First-principles data

Within r2SCAN, tetragonal Nb<sub>3</sub>Sn (P4/mmm) is found to have a density of 8.78 g/cm³, an energy above the convex hull of competing phases of 150 meV/atom, an energy of cohesion of 5.72 eV per atom and a N(E<sub>F</sub>) of 0.81 per eV per atom. Experiment gives Nb3Sn (Cr3Si type, Pm-3n) a density of 8.95 g/cm³.
Within r2SCAN, tetragonal NaCuSe (P4/nmm) is found to have a density of 4.90 g/cm³, an energy above the convex hull of competing phases of 41 meV/atom and an energy of cohesion of 3.22 eV per atom.
LaPdSn (Pnma) was studied in r2SCAN, where its density equals 8.20 g/cm³, its energy above the convex hull of competing phases equals 14 meV/atom, its energy of cohesion equals 4.74 eV per atom and its N(E<sub>F</sub>) equals 0.80 per eV per atom.
cubic AgMg<sub>6</sub>ScS<sub>8</sub> (Fm-3m) was studied in HSE06, where its calculated band gap equals 3.11 eV.
rutile ZnF2 (P42/mnm) was studied in r²SCAN+rVV10, where its bulk modulus B<sub>0</sub> equals 120 GPa. In the lab, it shows a bulk modulus of 110.54 GPa (rutile, 298 K, adiabatic, Hill average of single-crystal constants, ultrasonic pulse).
Within r2SCAN, a (20-1) slab of monoclinic Hf<sub>26</sub>N<sub>35</sub> (C2/m) is found to have a surface formation energy of 1.30 J/m2.
Within r2SCAN, a (110) slab of orthorhombic NaSn<sub>2</sub>I<sub>4</sub>Br (Cmcm) is found to have an E<sub>vac</sub> − E<sub>VBM</sub> of 5.85 eV.
Within r2SCAN, monoclinic MoTe<sub>2</sub>O<sub>7</sub> (P2<sub>1</sub>/c) is found to have a bulk modulus B<sub>0</sub> of 29 GPa.